First-principles data

formula	system	method	remark	vertical level above valence band of bixbyite In2O3 (charge +1 to +2) [eV]	E(q = +2, geometry of q = +1) − E(q = +2, relaxed geometry) [eV]	offset ΔQ of the potential energy minima in the configuration coordinate diagram, +2/+1 [amu^½ Å]
an O vacancy near the interface of amorphous Al2O3 on bixbyite In2O3(001)	3.0 Å into the amorphous Al2O3 from interface 1, at a site bonded to 3 Al	DFT-HSE06	one site in one model; one charge is only metastable; not converged with the cell's size; a lower structure may be missing; this method missed its lab check; includes rebonding	0.90	4.44	18.7